[r²SCAN] orthorhombic Zn6Ag6Nd(011) surface (space group Immm, No. 71): γ_surf = 1.10 J/m^2
[r2SCAN+rVV10] cubic ordered Mg0.25Zn0.75Se(331) surface (space group P-43m, No. 215): γ_surf = 0.72 J/m^2
[r²SCAN] tetragonal Si2BAs(101) surface (space group I-42d, No. 122): γ_surf = 1.55 J/m^2
[r2SCAN+rVV10] cubic TiHg12Mg3S16(112) surface (space group I-43m, No. 217) (remark: perhaps lowered by a distortion): γ_surf = 0.42 J/m^2
[r²SCAN] trigonal Mg2BaP2(10-12) surface (space group P-3m1, No. 164): γ_surf = 0.72 J/m^2
[r²SCAN] tetragonal SnTiO3(310) surface (space group I4/m, No. 87): γ_surf = 0.32 J/m^2
[r²SCAN] cubic Sc16CuGe7Se32(100) surface (space group P-43m, No. 215): γ_surf = 0.34 J/m^2
[r2SCAN+rVV10] rhombohedral TlSbTe2(10-14) surface (space group R-3m, No. 166): γ_surf = 0.32 J/m^2